DFT results

According to PBEsol ΔSCF on r2SCAN+rVV10 geometries, a surface Mo atom (bonded to 10 Mo, and to Ta of the adsorbate; level with the adsorbate-free surface's top heavy atom) beside intact adsorbed Ta(NtBu)(NEt2)3 on adsorbate-free Mo(110) (at a coverage of 0.65/nm²) (remark: its lab check passed, but had no case like this) has a core-level Mo 3d5/2 binding energy (from the Fermi level, calibrated to one measured line) of 227.56 eV and a core-level Mo 3d5/2 binding-energy shift (relative to the substrate's own line) of -0.33 eV.